DFT results

The (100) facet of InB4Sb5 [No. 44] (7.5 Å thick film) was studied in HSE12, where its calculated band-gap energy equals 1.15 eV.

Within PBEsol+DMFT, the (100) facet of Ir2CuO6 [No. 136] (4.5 Å thick film) is found to have a calculated band-gap energy of 0.00 eV.

A thin film exposing the (100) face of CoSe2 (roughly 9 Å in thickness, outermost Se sites occupied by Te) was studied in rMS-RPBEl, where its calculated band-gap energy equals 0.00 eV.

Ti4Ru5Si [No. 123] was studied in HSE06, where its calculated band-gap energy equals 0.00 eV.

Within HSE06, WRu3Al2 [P4/mmm] is found to have a calculated band-gap energy of 0.00 eV.

Within HSE06, KCaBrI2 [No. 11] (remark: doubtful: it relaxed to a cell whose proportions differ from the given one's by over 8%) is found to have a calculated band-gap energy of 5.15 eV.

The (010) facet of LaCrS3 [No. 62] (7.5 Å thick film) was studied in HSE06, where its calculated band-gap energy equals 1.25 eV.

Within HSE06, Rb2LiMnH6 [No. 164] is found to have a calculated band-gap energy of 2.85 eV.

The (010) facet of CaP4 [No. 14] (7.7 Å thick film) was studied in HISS, where its calculated band-gap energy equals 1.56 eV.

The (100) facet of Mg4PdAl [No. 97] (16.8 Å thick film) was studied in MS-B86bl, where its calculated band-gap energy equals 0.00 eV.

The (010) facet of Rb2Se5 [No. 12] (17.0 Å thick film) was studied in HSE12, where its calculated band-gap energy equals 1.85 eV.

Within r²SCAN+SOC, the (100) facet of HfZrN2O [No. 107] (8.0 Å thick film) is found to have a calculated band-gap energy of 2.76 eV.

The (010) surface of Rb2TiBr4I2 [C2/m] (7.5 Å film) was studied in r²SCAN, where its calculated band-gap energy equals 1.60 eV.

Within PBEsol, the (001) facet of arsenopyrite-type RhSb2 (12.0 Å thick film) is found to have a calculated band-gap energy of 0.00 eV.

The (11-20) surface of AlBAs2 [R3m] (7.3 Å film) was studied in HSE06, where its calculated band-gap energy equals 1.44 eV.

Within HSE06, Zr2GaN [No. 160] is found to have a calculated band-gap energy of 0.00 eV.

The (11-20) facet of Sr6Pt2Au [No. 162] (14.8 Å thick film) was studied in HISS, where its calculated band-gap energy equals 0.00 eV.

Within HSE06, the (100) surface of TiVAl2 [I4/mmm] (9.6 Å film) is found to have a calculated band-gap energy of 0.00 eV.

The (11-20) surface of MoRuGe [P-6m2] (10.5 Å film) was studied in HSE06, where its calculated band-gap energy equals 0.00 eV.

The (010) surface of IrRh2In3 [Cmmm] (19.7 Å film) was studied in HSE12s, where its calculated band-gap energy equals 0.00 eV.

Within PBEsol, the (001) facet of Hf3Cr2N5 [No. 139] (10.9 Å thick film) is found to have a calculated band-gap energy of 0.00 eV.

The (101) facet of V5MnRu4 [No. 123] (11.5 Å thick film) was studied in HSE12s, where its calculated band-gap energy equals 0.00 eV.

Within HSE06, Mg8Hf3ZrPb4 [No. 139] is found to have a calculated band-gap energy of 0.00 eV.

Ca2Ag8BiSb [No. 115] was studied in PBEsol, where its calculated band-gap energy equals 0.00 eV.

Within HSE06, the (110) facet of Rh4PtAl5 [No. 123] (4.2 Å thick film) is found to have a calculated band-gap energy of 0.00 eV.

Within HSE06, Zn3Al2Te6 [No. 146] is found to have a calculated band-gap energy of 2.42 eV.

The (100) facet of CaScTiPt2 [No. 119] (13.1 Å thick film) was studied in HISS, where its calculated band-gap energy equals 0.00 eV.

Within HSE06, a thin film exposing the (100) face of CaZn2AlSi (~12 Å thick ({100} of the parent tetragonal lattice)) is found to have a calculated band-gap energy of 0.00 eV.

Ti6Ga2Se [Fm-3m] was studied in PBEsol+DMFT, where its calculated band-gap energy equals 0.26 eV.

Within HSE06, the (101) facet of RhPt5Pd4 [No. 123] (10.9 Å thick film) is found to have a calculated band-gap energy of 0.00 eV.

ordered NiSi0.125Ge0.875 [No. 146] was studied in PBEsol, where its calculated band-gap energy equals 0.00 eV.

YPd5Al2 [I4/mmm] was studied in HSE06, where its calculated band-gap energy equals 0.00 eV.